First-principles data

| crystal | functional | Mo-C separation at the saddle point for the dissociating bond [angstrom] | transition-state imaginary-mode wavenumber with immobile slab atoms, sign dropped [cm⁻¹] | net charge on the adsorbate at the saddle point (Bader partitioning) [e] | ZPVE correction to the forward barrier height [eV] |
|---|---|---|---|---|---|
| Mo(C2H4)F5* → MoF5* + C2H4* on Mo(110) | rev-vdW-DF2 | 3.19 | 48 | -2.05 | -0.01 |